optB88-vdW//rev-vdW-DF2 predicts that the reaction Ru(dmpd)2* → Ru(CH3C(CH)CHC(CH2)CH3)(dmpd)* + H* on Ru(10-15) precovered with 5.9 O per nm² (1.69 nm² cell, dmpd: 2,4-dimethylpentadienyl) (remark: the same calculation in rev-vdW-DF2 missed its lab check on clean surfaces' barriers; the layer rearranges into a higher form than its reference, and a lower one may exist; the search may have missed a lower arrangement of the layer) has an activation barrier from the adsorbed reactant of 0.55 eV and an energy of the transition state relative to the gas-phase reactant of -2.17 eV.